| crystal | symmetry | case | method | remark | theoretical E_gap [eV] | expt. |
|---|---|---|---|---|---|---|
| CaO4Br2 | Ccce, no. 68 | in the SrO4Br2 lattice | rVV10 | - | 1.48 | - |
| ZnN6 | P2_1/c, no. 14 | uniaxial [010] strain of +0.75% | HSE06+D3(BJ) | - | 4.99 | - |
| W2TiMoSi4 | Pm | - | HSE06 | - | 0.00 | - |
| Ni2ZnCa2 | Immm, no. 71 | ε_biax = +1.6% in the (100) plane | HSE06 | - | 0.00 | - |
| HgAg2SiTe2Se2 | Pc, no. 7 | - | HSE06 | - | 1.03 | - |
| HfSeTe | P3m1 | at 6 GPa | r2SCAN+D3(BJ) | - | 0.00 | - |
| InPdMg4 | I422, no. 97 | - | HSE12s+SOC | - | 0.00 | - |
| La2Y2PSbBi2 | P2/m, no. 10 | ε_biax = +1.2% in the (100) plane | PBEsol | - | 0.00 | - |
| AuLiNi6Pt4 | I4/mmm, no. 139 | - | vdW-DF | - | 0.00 | - |
| Hf2CCd | R3m, no. 160 | - | HSE06 | - | 0.00 | - |
| Cu2GaIn3 | P-4m2 | - | WC | - | 0.00 | - |
| ZnGa2SnAs4 | I-42m | - | EV93 | - | 0.65 | - |
| Cu2Cd2Ca3As4 | P-3m1, no. 164 | ε_biax = -2.25% in the (11-20) plane | PBEsol | doubtful: the gap is so narrow that the bands may be crossed or inverted | 0.03 | - |
| SiGe | Fmmm, no. 69 | pressurized to 1 GPa | MS2 | - | 0.38 | Si0.5Ge0.5 (alloy, amorphous): optical gap 1.45 eV (film, hydrogenated a-Si,Ge:H, about 50 at.% Ge, glow discharge, Tauc plot) |
| GaAl2Mo3Sb3 | Fmm2, no. 42 | - | r2SCAN+SOC | - | 0.00 | - |
| GeTiO4 | P2_1/c, no. 14 | in the GeSiO4 lattice | WC | - | 2.00 | - |
| GeBiF5 | C2/c | - | TASK | - | 4.48 | - |
| In2SeS | Cm, no. 8 | - | LDA | - | 1.00 | - |
| BiSrAsO6 | P312, no. 149 | - | HSE06 | - | 3.23 | - |
| Zr2NbAu | P4/mmm | - | LDA+SOC | - | 0.00 | - |
| SeO2 | Fdd2, no. 43 | - | Hartree-Fock | - | 11.58 | - |
| GaPtSrBa | R3m, no. 160 | - | PBEsol | - | 0.00 | - |
| MgZnRh2 | P4/mmm, no. 123 | - | SCAN | - | 0.00 | - |
| CaLaNi2As2 | P-3m1 | - | HSE03+SOC | - | 0.00 | - |